Calculated properties

According to LDA, PbNi2O3 (Cmmm) (remark: doubtful) has a formation energy from the elements of -1.00 eV per atom.
According to rVV10, OsNBr (P-6m2) has a formation energy from the elements of 0.86 eV per atom.
At the SevenNet-l3i5 (machine-learned potential) level, TaCo2Al (P4/mmm) (remark: doubtful: it relaxed to a cell whose proportions differ from the given one's by over 8%) shows a formation energy from the elements of -0.41 eV per atom.
At the PBEsol level, WN (P6_3/mmc) (remark: doubtful: it includes the strain energy of another functional's geometry) shows a formation energy from the elements of -0.40 eV per atom. Experimentally, WN (δ, WC-type, P-6m2) has a formation enthalpy of -24.5 kJ/mol (298 K).
According to BLYP, La2AgZn (P4/mmm) has a formation energy from the elements of -0.33 eV per atom.
At the MACE-MPA-0 (machine-learned potential) level, BAlAsSb (Pmm2) (remark: doubtful: it relaxed to a cell whose proportions differ from the given one's by over 8%) shows a formation energy from the elements of 0.10 eV per atom.
At the PBE level, CaCu2ZrS4 (Pc) (remark: doubtful: it includes the strain energy of another functional's geometry) shows a formation energy from the elements of -1.11 eV per atom.
At the r²SCAN level, MgCNi3 (Pm-3m) (remark: doubtful: it includes the strain energy of another functional's geometry) shows a formation energy from the elements of -0.12 eV per atom.
According to r²SCAN, La2ScInO6 (P2_1/c) has a formation energy from the elements of -3.32 eV per atom.
At the LDA level, PbZnSe2 (Cm) (remark: doubtful: it includes the strain energy of another functional's geometry) shows a formation energy from the elements of -0.36 eV per atom.
At the PBEsol level, Mg2SSe (P3m1) (remark: doubtful: it includes the strain energy of another functional's geometry) shows a formation energy from the elements of -1.31 eV per atom.
At the PBEsol level, CoAgAl2 (P4/mmm) shows a formation energy from the elements of -0.36 eV per atom.
According to AM05, MnFeAs (P-62m) (remark: doubtful: it includes the strain energy of another functional's geometry) has a formation energy from the elements of -0.17 eV per atom.
At the LDA level, GeSn2C2 (R3m) shows a formation energy from the elements of 0.73 eV per atom.
According to PBE+U, MgCo3Al8O16 (P-4m2) has a formation energy from the elements of -3.00 eV per atom.
According to SevenNet-l3i5 (machine-learned potential), Tl3Cu5O4 (C2) (remark: doubtful: it relaxed to a cell whose proportions differ from the given one's by over 8%) has a formation energy from the elements of -0.48 eV per atom.
At the r²SCAN level, Na2Hg2CTe (P-6m2) (remark: doubtful: it includes the strain energy of another functional's geometry) shows a formation energy from the elements of 0.59 eV per atom.
At the PET-MAD-S 1.6 (machine-learned potential) level, CuGaSTe (Amm2) shows a formation energy from the elements of -0.42 eV per atom.
According to r²SCAN, InGaNAs (P3m1) (remark: doubtful: it includes the strain energy of another functional's geometry) has a formation energy from the elements of -0.06 eV per atom.
At the LDA level, ordered Zn0.25Cd0.75Te (P-43m) shows a formation energy from the elements of -0.36 eV per atom.
According to PBE, La5ScO9 (R3) has a formation energy from the elements of -3.43 eV per atom.
According to LAK, MnRu2CoGe2 (P3m1) (remark: doubtful: it includes the strain energy of another functional's geometry) has a formation energy from the elements of -0.21 eV per atom.
According to PBE+U, BaMnInF7 (C2/c) has a formation energy from the elements of -3.27 eV per atom.
At the PBE level, stishovite (SiO2) (P4_2/mnm) shows a formation energy from the elements of -2.60 eV per atom. As measured, it has a formation enthalpy of -874.4 kJ/mol (stishovite, 298 K).
At the PBE level, TiIrO3 (R3) shows a formation energy from the elements of -1.63 eV per atom.
At the PBEsol level, Fe3CoNi (Fmm2) shows a formation energy from the elements of 0.02 eV per atom.
According to PBE+D3(BJ), ordered Mg0.5Zn0.5Cl2 (P2/m) has a formation energy from the elements of -1.59 eV per atom.
At the PET-OMat-S (machine-learned potential) level, HfCrAs4 (Cm) shows a formation energy from the elements of -0.34 eV per atom.
According to PBE, HfZrNbN3 (P3m1) has a formation energy from the elements of -1.51 eV per atom.
At the PBEsol level, HfVO4 (Pmn21) shows a formation energy from the elements of -2.85 eV per atom.
At the PBE level, BePb4SSe4 (I4mm) shows a formation energy from the elements of -0.41 eV per atom.
According to PET-OMAD-S (machine-learned potential), WMoN2 (P3m1) (P3m1 order with 6% unlike pairs) has a formation energy from the elements of -0.50 eV per atom.